DFT results

At the r2SCAN+rVV10 level, KTiIO$_6$ (space group P312, No. 149) shows a compression modulus of 61 GPa.

According to r2SCAN meta-GGA, Al$_3$SiCN$_3$ (space group Cmc2$_1$, No. 36) has a compression modulus of 212 GPa.

At the r2SCAN meta-GGA level, Zr3Se (space group P42/n) shows a compression modulus of 121 GPa.

According to r2SCAN meta-GGA, Cu7Se4 (space group P-43m) has a compression modulus of 84 GPa.